Computed values

Formula  Symmetry  System  Theory  Remark  Result
gas-phase dissociative ionization e⁻ + BH2(iPr) → BH(iPr)⁺ (rearranged) + H + 2 e⁻  -  -  ωB97M-V//ωB97X-D3(BJ)  not checked against measurements  thermodynamic threshold (T = 0 K) 10.96 eV
H interstitial in amorphous In-Sn-Zn-O (In:Sn:Zn = 3:1:2)  -  N = 145 atoms, sample 4  r²SCAN  a learned potential made the glass; not checked against measurements; the RPA puts such levels lower in energy; the trap may ionise in a larger cell  energy separation E_C − E_T for the +1/-1 transition between the lowest-energy sites of the two charge states -0.72 eV
O interstitial in amorphous In-Ga-Zn-O (In:Ga:Zn = 4:1:1)  -  at a site where it rests at charge 0 as a peroxide ion, with O bonded to In at 2.32 Å, In at 2.35 Å, Zn at 2.49 Å, and O bonded to In at 2.24 Å, In at 2.27 Å, In at 2.62 Å  r²SCAN  a learned potential made the glass; not checked against measurements, and a related check on crystals missed; a single hole may be bound too weakly; one site in one model; includes a lasting rearrangement of the glass  transition level ε(-/0) measured down from the CBM 0.18 eV; transition level ε(2-/-) measured down from the CBM 0.53 eV; transition level ε(-/0) measured from the VBM 1.10 eV; transition level ε(2-/-) measured from the VBM 0.74 eV
β-N₄Si₃  P6₃/m  C-on-Si substitution (C_{Si}), most stable geometry for each charge state  r²SCAN  not checked against measurements  transition level ε(2-/0) measured from the VBM 3.59 eV; pressure derivative of the (0/-2) level position above the valence-band maximum 30 meV/GPa; d(E_C − E_T)/dp, 0/-2 level -15 meV/GPa